Simulation summary

An In atom (with a share of the trapped electrons; neighbours O at 2.13, 2.13, 2.21 and 2.27 Å; nearest metal In at 2.92 Å; 5.44 Å from the defect) at interstitial H (charge -1; as a hydroxyl; nearest metals In at 2.6 Å, In at 2.7 Å, In at 2.7 Å, In at 2.7 Å and In at 2.9 Å) in In₂O₃ in the amorphous phase was studied in DFT-r2SCAN (remark: not checked against measurements; a learned potential made the glass; it may ionize in a larger cell; metals trap two of the electrons, and in HSE06 such forms are almost never as stable as charge +1; without the cell's charged background, about 0.2 eV higher per unit of positive charge; with the core hole its sign may differ), where its initial-state contribution to the In 1s binding energy shift from the average over In atoms in the defect-free film equals 0.21 eV and its In 1s binding energy shift without final-state effects, relative to the same atom in the absence of the defect equals -0.39 eV.
Within transition-state theory on HSE06-D3(BJ)//r²SCAN+rVV10 with a CCSD(T) cluster correction, the etch step (*N)2(*NH)Si(SH) + HCl(g) → (*N)2(*NH)SiCl + H2S(g) (HCl replacing SH) on β-Si3N4(0001) with 6.0 NH2 and 6.0 NH per nm² (1.50 nm² cell) (remark: r2SCAN+rVV10 missed its lab check on barriers; a higher saddle may lie on the way; a lower path may exist; a proton is already shared or passed in the adsorbed state; the saddle may be that of another motion) is found to have a log10 of the rate constant in s⁻¹ for passage from the adsorbed state through the TS at 25 °C of -25.0, a log10 of the rate constant in s⁻¹ for passage from the adsorbed state through the TS at 250 °C of -8.1 and a log10 of the rate constant in s⁻¹ for passage from the adsorbed state through the TS at 600 °C of 0.9.
Hf on Al's site next to Zn on Al's site in alpha-Al2O3 in R-3c (in its lowest form at each charge) was studied in DFT-HSE06 (remark: the supercell may bias an open shell's anisotropy; not checked against measurements), where its defect level E(+1/0) − Ev, hydrostatic strain with ΔV/V₀ = -1.5% equals 0.434 eV, its defect level E(+1/0) − Ev, hydrostatic strain with ΔV/V₀ = +1.5% equals 0.401 eV, its CTL (+1/0) referenced to the valence band edge, -2% in-plane biaxial strain on (001) equals 0.448 eV, its CTL (+1/0) referenced to the valence band edge, +2% in-plane biaxial strain on (001) equals 0.191 eV, its defect level E(+1/0) − Ev in the most stable orientation, uniaxially stressed along [100] to -1% strain equals 0.449 eV and its defect level E(+1/0) − Ev in the most stable orientation, uniaxially stressed along [100] to +1% strain equals 0.399 eV.
Within HSE06 ΔSCF on r²SCAN+rVV10 geometries, a surface O atom (bonded to 4 La; 1.0 Å below the adsorbate-free surface's top heavy atom) beside reacted Si2H6 (split into SiH3 (on O) and SiH3 (on La)) on La₂O₃(0001) (hexagonal phase, clean surface) (surface coverage 0.83 nm⁻²) (remark: its lab check passed, but had no case like this; other products may be lower; a little less sure, as it converged slowly) is found to have an O 1s core-level binding energy (CLBE, from the surface's pre-adsorption vacuum level, aligned to one measured peak) of 532.91 eV.